Simulation summary

Compound, Space group, Functional, B0 [GPa]
hafnium titanium nitride Hf2Ti3N4, "P-3m1, trigonal", r²SCAN, 242
silver tin telluride Ag3SnTe3, "R-3, rhombohedral", r²SCAN, 12
Y4SbSe3, "I4/mmm, tetragonal", PBEsol, 80
Ga2SbP, R3m, r²SCAN, 65
Bi3AsTe6, "R3m, rhombohedral", r²SCAN, 21
CaCuSF, "P4/nmm, tetragonal", r²SCAN+rVV10, 86
mercury zinc tin arsenide HgZnSn2As4, "I-4, tetragonal", r²SCAN+rVV10, 61
yttrium scandium oxide Y2Sc2O, "P4/mmm, tetragonal", r²SCAN, 69
Mn2CoGa, Imm2, r²SCAN, 115
NdCdGa intermetallic, "P-62m, hexagonal", r²SCAN, 68
Fe5Pd intermetallic, "Cmmm, orthorhombic", r²SCAN, 176
zirconium nitride Zr7N8, "C2/m, monoclinic", r²SCAN+rVV10, 241
bismuth gallium selenide Bi2Ga2Se5, "P-3m1, trigonal", r²SCAN+rVV10, 40
Fe4Zn intermetallic, "R-3m, rhombohedral", r²SCAN, 157
LuZnAsO, P4/nmm, r²SCAN, 87
Mg7Ga4 intermetallic, "P-6m2, hexagonal", r²SCAN, 52